First-principles data

DFT-PBEsol gives Ge replacing Al in tetragonal ordered Mg3Ga0.5Al0.5 (#123) (1-in-4 replacement) a substitution energy of -0.47 eV. DFT-HSE06 predicts that the (11-20) face of hexagonal CaZnSi (#194) (4.2 Å thin film) (remark: doubtful: this k-mesh is coarse for a metal) has an ionization energy of 3.41 eV. mBEEF gives neutral Li in an interstitial position in trigonal AcScTeO6 (#149) (supercell size: 27 atoms, reference: pure elements) (remark: doubtful: it includes the strain energy of another functional's geometry) a formation energy of -0.62 eV. DFT-HSE06 predicts that Ge replacing As (next to 4 In) in rhombohedral ordered In0.75Al0.25P0.75As0.25 (#160) (1-in-6 replacement) (remark: doubtful: it includes the strain energy of another functional's geometry) has a substitution energy of 1.63 eV. HSEsol gives the (0 1 0) face of orthorhombic ScZr5Rh6 (#65) (20.7 Å thin film) a work function of 4.02 eV. PET-OMAD-S+D3(BJ) (machine-learned potential) gives orthorhombic ZrSe5 (#63) a volume of 23.5 Å³/atom. DFT-PBEsol gives Ga replacing Al in tetragonal La2Ni4AlP3 (#115) (1-in-4 replacement) a substitution energy of 0.02 eV. DFT-r2SCAN gives the (1 1 0) face of tetragonal Co3Pt4Cu (#123) (3.8 Å thin film) a mean distance to the nearest neighbour of 2.558 Å, a distance between the film's outermost nuclei of 1.881 Å and a shortest distance between two atoms of 2.542 Å. DFT-PBEsol predicts that Br substituting for S in Rh3Bi2S2 (I213) (1 in 8) has a density of states within about 0.4 eV of the Fermi level of 0.509 states/eV per atom. HSEsol gives orthorhombic scandium oxybromide (#59) (remark: doubtful) a hole mass (harmonic mean over directions) of 1.486 m_e. N12 predicts that the (11-20) surface of Co3Pd2Ni3 (R3m) (6.4 Å film) has a work function of 4.19 eV. TM predicts that tetragonal SrSc2In3 (#123) has a density of states within about 0.4 eV of the Fermi level of 0.716 states/eV per atom. DFT-r2SCAN predicts that ScPd6Bi (P4/mmm) has a volume of 16.5 Å³/atom. DFT-r2SCAN gives the (11-20) surface of Cs3GaF6 (R-3) (10.1 Å film) (remark: doubtful: the cells may differ in a second way, such as a distortion that only some of them made, so their differences needn't come from the stated change) an electron affinity of 1.21 eV. DFT-r2SCAN predicts that the (010) surface of PbCd3S4 (Cm) (4.2 Å film) (remark: doubtful: this method may have relaxed the cell to another structure than the given one) has an electron affinity of 3.16 eV. HSE06+D3(BJ) predicts that the neutral At vacancy (1-fold site) in triclinic HfAt4 (#2) (supercell of 30 atoms) has a calculated widest gap near the Fermi level of 1.265 eV, a calculated gap between filled and empty levels of 1.265 eV, a net spin moment of the cell of 1 μB and a largest spin moment on one atom of 0.326 μB. DFT-r2SCAN gives monoclinic Y3Sc3P2As3Sb (#8) a density of 4.894 g/cm³, a mean distance to the nearest neighbour of 2.756 Å, a lattice constant a of 17.45 Å, a lattice constant b of 4.013 Å, a lattice constant c of 8.060 Å and a β of the conventional cell of 103.2 °. DFT-r2SCAN gives a neutral In vacancy in MgInAl (I4mm) (27-atom cell) a density of states within about 0.4 eV of the Fermi level of 0.421 states/eV per atom. DFT-PBEsol gives Bi replacing Se in a sheet of MgPSe3 (1-in-24 replacement) (remark: doubtful) an electron affinity of 4.90 eV. SevenNet-0 (machine-learned potential) gives monoclinic Nb4Pt (#12) a formation energy of -0.23 eV/atom. DFT-PBEsol predicts that W replacing Mo in cubic Mo4GaS8 (W doping level: 6.25%) (remark: doubtful: the smearing may have much effect on the result) has a spin polarisation near the Fermi level of -3.40 %, a net spin moment of the cell of 1.419 μB and a largest spin moment on one atom of 0.084 μB. DD-RSH-CAM predicts that neutral Sc on the Ge site in monoclinic YScGe2O7 (#5) (supercell of 33 atoms) (remark: doubtful) has a calculated widest gap near the Fermi level of 4.560 eV. optB88-vdW gives the (1 0 0) face of tetragonal Nb8Mn (#139) (9.7 Å thin film) a work function of 3.33 eV. DFT-r2SCAN predicts that the (100) surface of SrRh2SiAs (I4mm) (6.2 Å film) has a density of states within about 0.2 eV of the Fermi level of 0.488 states/eV per atom. PBEsol+DMFT predicts that the neutral Ni vacancy in orthorhombic NiBi2O6 (#58) (supercell of 36 atoms) has a largest lasting moment of a d shell in the paramagnet of 0.535 μB and a largest instantaneous moment of a d shell of 1.248 μB. DFT-HSE06 predicts that the (1 0 0) face of monoclinic SrAgTaS4 (#11) (11.8 Å thin film) has a calculated smallest direct gap of 2.876 eV. DFT-PBEsol gives a neutral Li vacancy (site 2 of 2) in Li2CaThTe4 (P2/m) (32-atom cell, from the pure elements) a formation energy of 2.65 eV. PBEsol+U predicts that Pb substituting for V in MnV2O4 (I41/amd) (1 in 8) (remark: not the ground state; doubtful: the cells may differ in a second way, such as a distortion that only some of them made, so their differences needn't come from the stated change) has a density of states within about 0.4 eV of the Fermi level of 0.205 states/eV per atom. PBEsol+DMFT predicts that the neutral Zr vacancy (20-fold site) in monoclinic ZrFeCo2 (#12) (supercell of 36 atoms) has a largest lasting moment of a d shell in the paramagnet of 1.897 μB and a largest instantaneous moment of a d shell of 2.412 μB. DFT-HSE06 gives tetragonal ordered Cd0.5Hg0.5S (#122) a calculated widest gap near the Fermi level of 1.236 eV and a calculated gap between filled and empty levels of 1.236 eV. DFT-r2SCAN gives neutral C in an interstitial position in hexagonal ZrCr6Ge6 (#191) (supercell of 39 atoms) a density of states within about 0.4 eV of the Fermi level of 0.723 states/eV per atom. SCAN+rVV10 predicts that the (0 1 0) face of monoclinic ordered Mg0.5Hg0.5S (#8) (4.1 Å thin film) (remark: doubtful: it includes the strain energy of another functional's geometry) has a surface energy of 0.45 J/m2.